Simulation summary

bare monoclinic WO3(001) substrate, ordered monolayer of the phosphonic acid C10H6F17O3P (R-PO(OH)2 → RPO3H* + H*, R = 1H,1H,2H,2H-perfluorodecyl, H* on a surface anion), surface density 1.84 molecules per nm², 1 in each cell / rev-vdW-DF2 (remark: not checked against measurements; protons moved, so the layer isn't quite the equation's product) / reaction energy per molecule relative to the uncoated surface and gas-phase molecules (negative = favorable) -2.66 eV / area-normalized reaction energy with respect to the uncoated substrate and the vapor (negative values favorable) -4.9 eV/nm²
reaction cyclo[CH2CH2CHCHCH]* → CpH* + H* on Si-terminated C49-TiSi2(021) (axes a < c < b) / harmonic transition-state theory on r²SCAN+rVV10//rev-vdW-DF2 (remark: the same calculation in rev-vdW-DF2 missed its lab check on barriers) / log₁₀ of the forward rate constant kf (s⁻¹) at 200 °C 3.3 / log₁₀ of the forward rate constant kf (s⁻¹) at 300 °C 5.1 / log₁₀ of the forward rate constant kf (s⁻¹) at 400 °C 6.3 / log10(k_rev/s⁻¹) at 300 °C, per site at unit coverages 4.3
gaseous Ta(OMe)4, name: tetramethoxotantalum / ωB97M-V without VV10//ωB97X-D3(BJ) (remark: not checked against measurements) / static isotropic electronic polarizability α_iso 17.8 Å^3
amorphous form of Ga2O3, O atom (bonded to 3 Ga; 2.80 Å from the defect) at interstitial H (charge +1; as a hydroxyl; nearest metals Ga at 2.3 Å, Ga at 2.6 Å, Ga at 2.7 Å, Ga at 2.8 Å and Ga at 2.9 Å) / DFT (r2SCAN) (remark: such values missed their lab check; a learned potential made the glass; includes a lasting rearrangement of the glass) / C_Q(¹⁷O) 6.35 MHz / ηQ 0.52
solid HgCl2, molecular crystal, space group Pnma, 4 formula units per primitive cell / PBE0-D4//rev-vdW-DF2 (remark: the same calculation in rev-vdW-DF2 missed its lab check on differences between like compounds; melting and decomposition are ignored) / log10(p_vap/Pa) at 25 °C -1.1 / log10(p_vap/Pa) at 50 °C 0.0 / log10(p_vap/Pa) at 100 °C 1.7 / log10(p_vap/Pa) at 150 °C 3.0 / solid–vapour equilibrium temperature at 1 Torr 388 K
gaseous HfCl3(OAc), name: (acetato)trichlorohafnium / B2GP-PLYP-D3(BJ)//ωB97X-D3(BJ) (remark: not checked against measurements) / vertical ionization potential 11.33 eV / adiabatic ionisation potential (AIP) 10.34 eV / vertical electron affinity (VEA) 0.25 eV / EA (adiabatic) 0.80 eV / first VDE of the corresponding monoanion 2.30 eV
low-density amorphous structure of InGaZnO4 at 5.24 grams per cubic centimetre, O atom (bonded to 1 In, 1 Ga and 1 Zn; 3.20 Å from the defect) at interstitial H (charge +1; as a hydroxyl; nearest metals Zn at 2.7 Å, Zn at 2.7 Å, Zn at 2.7 Å, Zn at 3.5 Å and In at 3.8 Å) / DFT (r2SCAN) (remark: not checked against measurements; a learned potential made the glass; without the cell's charged background, about 0.2 eV higher per unit of positive charge; with the core hole its sign may differ) / ΔEB(O 1s, initial state) with respect to the pristine-film O average 0.03 eV / O 1s binding energy shift in the initial-state approximation, relative to the same atom without the defect 0.11 eV
CH3C(CH)(O)O* → CH3C(O)O* + CH* on Ru(10-11) / r²SCAN+rVV10//rev-vdW-DF2 (remark: the same calculation in rev-vdW-DF2 missed its lab check) / energy barrier for the surface reaction from the adsorbed initial state 0.22 eV
a-In-Ga-O (cation ratio In:Ga = 2:1), O atom (bonded to 2 In and 1 Ga at 1.90 to 2.04 Å), quenched structure 1, no defects / r²SCAN with semicore states (remark: such values missed their lab check; a learned potential made the glass) / C_Q(¹⁷O) 5.12 MHz
Al(iPr-amd)(CH3) on the Al/Co-terminated CoAl(110) surface, iPr-amd: N,N'-diisopropylacetamidinate / RPBE//rev-vdW-DF2 (remark: the same calculation in rev-vdW-DF2 missed its lab check; some starts fell apart, so it may be short-lived) / formation energy taking Al(s), CH4(g), NH3(g) and H2(g) as the reference states 7.90 eV
Mo(111) with adsorbed cyclo-C(CH2CH3)CHCH(O)CHCHCH / r²SCAN+rVV10//rev-vdW-DF2 (remark: the same calculation in rev-vdW-DF2 missed its lab check) / formation energy w.r.t. CH4(g) + H2O(g) + H2(g) 5.93 eV
amorphous indium gallium zinc oxide with an atomic ratio of In:Ga:Zn = 2:1:3, O atom (of those within 4 Å) whose 1s level changes most at an O vacancy (charge 0) / r²SCAN ΔSCF (remark: not checked against measurements; a learned potential made the glass; some sites may ionize in a larger cell; some sites include a lasting rearrangement of the glass) / O 1s XPS binding-energy shift from the element's mean in the defect-free film (8-site average) -0.24 eV / O 1s chemical shift with respect to the average O 1s binding energy in the defect-free film, lowest of 8 sites -1.06 eV / shift in O 1s core-electron binding energy (ΔCEBE) from the O average of the film without defects, maximum of 8 sites 0.29 eV / 1σ scatter in ΔEB(O 1s) over 8 sites 0.45 eV
α-cristobalite SiO2(101) with 4.9 Si-H per nm², etch step (*O)3SiH + HF(g) + NH3(g) → (*O)2SiHF + *OH + NH3(g) (HF breaking the Si-O back bond, with NH3 as the proton's relay), supercell cross-section 1.63 nm² / r²SCAN+rVV10 (remark: the saddle covers only a later part of the step; charges from the smooth valence density) / AIM atomic charge of the reacting Si at the TS geometry 3.15 e / AIM atomic charge of the reacting O at the TS geometry -1.53 e / AIM atomic charge of the reacting F at the TS geometry -0.86 e / AIM atomic charge of the reacting N at the TS geometry -1.27 e
single Zn atom on unsupported 1H-phase TaS2 monolayer with one Ta atom removed, at the saddle point for penetration through the sheet / rev-vdW-DF2 / distortion energy of the sheet 0.95 eV
monoclinic (P21/c) ZrO2 with Zn on 3.12% of the cation sites and Mo on 3.12% of the cation sites, stress-free, one quasi-random Zr30ZnMoO64 cell / r²SCAN+rVV10 / lattice parameter β of the monoclinic cell 99.0 ° / cell volume normalized per cation site 34.81 Å^3
WC [P-6m2], decohesion between adjacent (0001) planes, isostructural with WC, split between atomic planes initially 1.42 Å apart, exposing C on one face and W on the opposite face / DFT (r2SCAN) / unrelaxed E_sep (opening δ = 0.15 Å) 0.428 J/m2 / unrelaxed E_sep (opening δ = 0.3 Å) 1.468 J/m2 / unrelaxed E_sep (opening δ = 0.45 Å) 2.829 J/m2 / unrelaxed E_sep (opening δ = 0.55 Å) 3.809 J/m2 / unrelaxed E_sep (opening δ = 0.6 Å) 4.302 J/m2 / unrelaxed E_sep (opening δ = 0.8 Å) 6.179 J/m2
H/ML-MoS2 at 8.6 H per nm², removal of one surface atom as H2S(g), 1.40 nm^2 surface supercell / RPBE//r²SCAN+rVV10 (remark: not checked against measurements; a rebuilt layer, which a real surface needn't reach; an upper bound) / energy of removal at the most favourable site found, using surface ligands where any are needed -1.20 eV
regular Si-Si bond near the Si(001)/SiO2 interface (nitrided SiO2), 1.2 Å into the Si from interface 1, total charge 0, reaction: Si-Si + H2S → Si-SH + H-Si / HISS (remark: one path at one site in one model; not checked against measurements) / energy barrier from the initial state to the transition state 2.16 eV / ETS − EFS 1.15 eV / energy of reaction (final minus initial state) 1.01 eV
amorphous indium gallium zinc oxide with an atomic ratio of In:Ga:Zn = 2:1:1, Ga atom (bonded to 4 O; 3.49 Å from the defect) at an O vacancy holding two H (charge 0; as two H on metals; the missing O was bonded to 4 In; nearest metals In at 1.9 Å, In at 2.4 Å, In at 2.6 Å, In at 3.5 Å and In at 3.6 Å) / LAK on r²SCAN geometries (remark: such values missed their lab check; a learned potential made the glass; includes a lasting rearrangement of the glass) / C_Q(⁷¹Ga) -12.6 MHz
WSi2 [I4/mmm], decohesion between adjacent (101) planes, C11b-type structure / DFT (r2SCAN) (remark: this method missed its lab check; leaves out plastic flow and lattice trapping) / Griffith fracture toughness K_Ic (min. over crack front orientations) 1.47 MPa m^0.5 / maximum Griffith mode-I fracture toughness over crack-front directions 1.48 MPa m^0.5
N2 as a molecular interstitial in an amorphous oxide with cation composition In:Ga = 1:2, εF at the CBM, chemical potential taken from N2 gas / DFT (r2SCAN) (remark: a learned potential made the glass; not checked against measurements; without dispersion) / formation energy SD over void-adjacent sites (net charge 0) 0.37 eV
Ni(dmap)2 adsorbed on Al/Ni-terminated NiAl(110), dmap: 1-dimethylamino-2-propoxide / rev-vdW-DF2 / zero-point energy change on adsorption (ΔZPE) 0 eV / net Bader charge of the adsorbate -0.77 e / work-function difference between the surface with and without the adsorbate, one adsorbate per 1.64 nm² -1.58 eV / highest-frequency harmonic mode of the adsorbate 3080 cm-1
β-Si3N4, vanadium-on-silicon substitution, minimum-energy configuration at every charge state / DD-r²SCAN (remark: the supercell may bias an open shell's anisotropy; not checked against measurements) / linear strain dependence of the formation energy under in-plane biaxial tension on (001), defect charge -1, Fermi level pinned at the valence band edge -179 meV/% / strain sensitivity of the defect formation energy under [100] uniaxial tensile stress, signed minimum over orientations (q = -1, Fermi level at VBM) -100 meV/% / formation energy change per unit tensile strain under [100] uniaxial stress, highest value over orientations, q = -1, EF at the valence band maximum -19 meV/%
MoCl* dissociation to Mo* and Cl* on the Si-terminated Mo5Si3(110) surface / optB88-vdW//rev-vdW-DF2 (remark: this method puts whole depositions too far uphill) / ΔE_rxn (species adsorbed separately) 0.61 eV
a-In-Ga-O (cation ratio In:Ga = 1:1), O atom (bonded to 2 In and 2 Ga; 3.32 Å from the defect) at interstitial H (charge +1; as a hydroxyl; nearest metals Ga at 2.4 Å, In at 2.7 Å, In at 2.8 Å, Ga at 3.1 Å and Ga at 3.3 Å) / LAK on r²SCAN geometries (remark: such values missed their lab check; a learned potential made the glass) / C_Q(¹⁷O) -3.14 MHz
gas-phase electron-impact dissociative ionization CH2(SiCl3)2 + e⁻ → SiCl3CH2⁺ (rearranged) + SiCl3 + 2e⁻, parent molecule: bis(trichlorosilyl)methane / CCSD(T)//ωB97X-D3(BJ) (remark: not checked against measurements) / thermochemical reaction threshold ΔE(0 K) 12.64 eV
a free-standing (010) film of 6 cation layers cut from polar orthorhombic (Pca21) ZrO2, polar axis c, with 1 HCl taken up on each face per 27 Å² cell / LDA on r²SCAN+rVV10 geometries (remark: not checked against measurements; sensitive to the arrangement of H) / abs(E_vac(top face) − E_vac(bottom face)) 0.00 eV
Hf0.5Zr0.5O2 (polar orthorhombic, Pca2_1) co-doped with Al on 12.5% and Ce on 6.25% of cation sites, with charge-compensating vacancies on 3.12% of the O sublattice, 0 GPa, one Hf13Zr13Al4Ce2O62 quasirandom supercell, lowest of the unconstrained ferroelectric switching paths found, 32 formula units / DFT (PBEsol) (remark: not checked against measurements) / switching barrier Eb 54.9 meV per formula unit
4H-SiC [P63mc], interstitial W / hybrid DFT (HSE06) (remark: a lower state may be missing; this method missed its lab check) / lowest stable net charge 0.00 e
interstitial H near the interface in model 2 of a-SiO2 on a-InGaZnO4, depth of 0.8 Å in amorphous InGaZnO4 from interface 2, 1 O neighbor(s) in charge state +1, 1 Ga and 1 In neighbor(s) in charge state -1 / hybrid DFT (HSE06) (remark: one site in one model; its depth differs with its charge) / total spin magnetization in charge state -1 0.00 Bohr magnetons / shortest bond length of the H atom, to In, charge state -1 1.805 Å / IAO charge of the H atom, charge state -1 -0.23 e
Mg on the Si site at the (112)[1-10] symmetric tilt grain boundary in C11b MoSi2, solute replacing Si at the GB plane, 0.82 nm² of boundary per solute atom / DFT (r2SCAN) (remark: not checked against measurements; the solute relaxes over 1 Å off that site) / E_seg vs. substitutional solute in bulk MoSi2 (E_seg < 0: segregation favored) -0.50 eV
amorphous indium gallium zinc oxide with an atomic ratio of In:Ga:Zn = 1:3:2, O atom (neighbours Ga at 1.91 Å (which has 5 O), Zn at 1.94 Å (4 O), In at 2.02 Å (5 O)), undefected host, quenched structure no. 1, broadening width 1 eV, energies corrected to reproduce the experimental peak in ZnO / LAK with a full core hole on r²SCAN geometries (remark: such values missed their lab check; a learned potential made the glass) / oxygen K-edge photoabsorption onset (defined by σ reaching 0.25 Mb) 531.12 eV / center of gravity of the O K-edge absorption from 528 to 548 eV 538.74 eV / X-ray absorption peak energy Ep (O K edge, 1st of 2 peaks) 534.7 eV / energy position of oxygen K-edge XANES peak 2 of 2 539.4 eV